First-principles data

r²SCAN gives Sc7Ti2TaN10 (P-1) a calculated band-gap energy of 0.0 eV.
r²SCAN+rVV10 predicts that Pb3O2Br2 (Pnma) has a calculated band-gap energy of 2.6 eV.
G0W0 with spin-orbit coupling predicts that tetragonal Ca₂LiSbO (P4/mmm, No. 123) has a calculated band-gap energy of 1.4 eV.
DD-RSH-CAM with spin-orbit coupling predicts that orthorhombic GaBeAsTe (Pmn2₁, No. 31) has a calculated band-gap energy of 2.2 eV.
r²SCAN predicts that tetragonal Sn₅ZnNa₂ (I-42d, No. 122) has a calculated band-gap energy of 0.6 eV.
r²SCAN gives CuAgP4 (P21/c) a calculated band-gap energy of 0.9 eV.
r²SCAN+rVV10 predicts that tetragonal Ba₃P₂ (I-42d, No. 122) has a calculated band-gap energy of 0.3 eV.
r²SCAN predicts that trigonal Ga₆Ge₄O₁₅ (P3, No. 143) has a calculated band-gap energy of 3.2 eV.
HSE06+D3 predicts that orthorhombic GaAsHI (Pmn2₁, No. 31) has a calculated band-gap energy of 2.4 eV.
vdW-DF3-opt2 predicts that trigonal Ga₂InLi₂Ge₂P (P3m1, No. 156) has a calculated band-gap energy of 0.0 eV.
HSE predicts that monoclinic Te₃Se₃ (Cm, No. 8) has a calculated band-gap energy of 0.6 eV. Experiment gives Se0.5Te0.5 (alloy, P3121) an optical gap of 0.75 eV (approximate, nominal composition, optical absorption).
HSE predicts that triclinic AuBe₄Cu₉Si₄B₂S₂₀ (P1, No. 1) has a calculated band-gap energy of 2.9 eV.
HSEsol gives cubic Sn₃Ag₃Ge₂As₆ (I-43m, No. 217) a calculated band-gap energy of 1.3 eV.
HSE predicts that TaOBr3 (P42/mnm) has a calculated band-gap energy of 3.3 eV.
HSE gives orthorhombic GaIn₃LiP₃TeS (Imm2, No. 44) a calculated band-gap energy of 1.1 eV.
r²SCAN gives cubic BAsO₃ (P2₁3, No. 198) a calculated band-gap energy of 5.5 eV.
r²SCAN+U gives tetragonal TiRhSbO₆ (P4₂nm, No. 102) a calculated band-gap energy of 1.4 eV.
HSE gives orthorhombic Sn₂Ge₃SiO₁₂ (Cmm2, No. 35) a calculated band-gap energy of 3.5 eV.
r²SCAN gives trigonal Bi₃Mg₄Ba₂Sb (P3m1, No. 156) a calculated band-gap energy of 1.1 eV.
DD-RSH-CAM with spin-orbit coupling gives orthorhombic Cs₂TeSe₂ (Cmc2₁, No. 36) a calculated band-gap energy of 2.1 eV.
r²SCAN gives orthorhombic SnCoMn₂ (Imm2, No. 44) a calculated band-gap energy of 0.0 eV.
HSE predicts that tetragonal WTiCu₄Li₂Te₈ (I-4m2, No. 119) has a calculated band-gap energy of 1.1 eV.
r²SCAN predicts that hexagonal Re₃TaC₂ (P-6m2, No. 187) has a calculated band-gap energy of 0.0 eV.
HSE predicts that orthorhombic Ta₂ZnO₆ has a calculated band-gap energy of 4.8 eV. In experiments on it, the band gap is 4.36 eV.